First-principles data

With PBE, we obtain for PbMnS3 (P63mc) a net magnetic moment μ of 0.59 μB/atom.
With HSE06@PBE, we obtain for LuNbO₄ (lutetium niobate) (No. 13) (+1.5% biaxial strain parallel to (001)) a calculated energy band gap of 5.44 eV.
With GFN1-xTB (tight binding), we obtain for ordered Sn₀.₁Si₀.₄Ge₀.₅ (No. 160) (-3% biaxial strain in (0001), no Poisson relaxation) a density of electronic states g(E) within roughly 0.2 eV on either side of the Fermi level of 0.103 states/eV per atom.
Calculations on Fe₈Co₅Ni₃ (No. 10) (-0.8% biaxial strain parallel to (001)) with PBE yield a distance from Co to its farthest first-shell neighbor of 3.044 Å and a perpendicular strain ε⊥ along the (001) normal of 0.949 %.